DFT results

When RhIrGa2 (Fm-3m) is calculated with PBEsol, the electrical resistivity of a square nanowire 8 nm wide at room temperature is 38.9 uOhm cm. We ran PBEsol on the titanium beryllium silicide TiBeSi (P6_3/mmc) and found that its electrical resistivity of a square nanowire 8 nm wide at room temperature is 26.3 uOhm cm. We ran PBEsol on the lithium titanium phosphide LiTi3P4 (R-3m) and found that its electrical resistivity of a square nanowire 8 nm wide at room temperature is 73.3 uOhm cm. We ran PBEsol on NaSrCu2P2 (P-3m1) and found that its electrical resistivity of a square nanowire 8 nm wide at room temperature is 19.5 uOhm cm.